DFT results

r2SCAN+rVV10 predicts that a Li(110) coating on HfC(110) has an interface spacing of 2.01 Å.
r2SCAN+rVV10 predicts that a Sn(100) coating on polar orthorhombic hafnia-structured ZrO2(100) has an interface spacing of 2.19 Å.
r2SCAN+rVV10 gives a Pd(001) coating on Sr2TiO4(001) an interface spacing of 2.38 Å.
r2SCAN+rVV10 predicts that a Mo(110) coating on tetragonal zirconia-structured HfO2(001) has an interface spacing of 1.68 Å.